compound	symmetry	system	functional	remark	electronic density of states near the Fermi level (within about 0.2 eV) [states/eV per atom]
ScTiN	Pnma	(100) surface, 10.6 Å film	r2SCAN+D3(BJ)	doubtful: the cells may differ in a second way, such as a distortion that only some of them made, so their differences needn't come from the stated change	0.680
Ti3WIr2	-	(110) film, about 9 Å thick ({110} on the underlying cubic axes), with Ni for the outermost Ir	DFT-HSE06	-	0.655